First-principles data

| crystal | symmetry | system | theory | remark | result |
|---|---|---|---|---|---|
| Ga₂Ru₃B₂ | Cmmm | uniaxial [001] strain of +3.6% | HSE06 | - | density of states within about 0.2 eV of the Fermi level 0.347 states/eV per atom; energy relative to the unstrained cell 14.73 meV/atom; uniaxial stress, positive in tension 10.50 GPa |
| V₄HfCN₄ | R3m | in the unit cell of HfNb₄CN₄ | PBEsol | doubtful | density of states within about 0.2 eV of the Fermi level 0.654 states/eV per atom; spin polarisation near the Fermi level 6.97 %; largest spin moment on one atom 1.042 μB |
| ZnSr₂Ba₂ | I4/mmm | +2.25% axial strain along [100] at fixed cross-section | OFR2 | - | density of states within about 0.2 eV of the Fermi level 1.260 states/eV per atom |
| FeIrLaB₂ | I4̄m2 | in the unit cell of ScIrFeB₂ | HSE06 | - | density of states within about 0.2 eV of the Fermi level 0.351 states/eV per atom |
| Ni₂TiSi₃ | R3m | - | HLE17 | - | density of states within about 0.2 eV of the Fermi level 0.372 states/eV per atom |
| Au₂Nb₃ | I4/mmm | - | OFR2 | - | density of states within about 0.2 eV of the Fermi level 0.679 states/eV per atom |
| Al4N2AsSb | Pmm2 | - | TM | - | density of states within about 0.2 eV of the Fermi level 0.202 states/eV per atom |
| Pd4CdAg2 | Immm | - | r2SCAN | - | density of states within about 0.2 eV of the Fermi level 0.526 states/eV per atom |
| In2GaPBi2 | I-4m2 | +3.6% shear strain between [001] and [110] | SCAN | - | density of states within about 0.2 eV of the Fermi level 0.081 states/eV per atom |
| Au5In4Bi | P3m1 | - | r2SCAN+SOC | - | density of states within about 0.2 eV of the Fermi level 0.370 states/eV per atom |
| Zr2BiAs | R-3m | - | PBEsol | - | density of states within about 0.2 eV of the Fermi level 0.440 states/eV per atom; mean Fermi velocity 3.755 10⁵ m/s; shear modulus (Hill average) 52.22 GPa; Young's modulus (Hill average) 134.2 GPa; elastic constant C11 164.5 GPa; elastic constant C12 57.88 GPa |
| Sc2Pd6B | Fm-3m | - | r2SCAN-L | - | density of states within about 0.2 eV of the Fermi level 0.708 states/eV per atom |